With revPBE, we obtain for orthorhombic Ta4NbWC2N4 (Imm2, orthorhombic) (remark: doubtful: it includes the strain energy of another functional's geometry) a formation energy referenced to the Amm2 phases of Ta2NbCN2 and Ta2WCN2 of -15.98 meV atom⁻¹.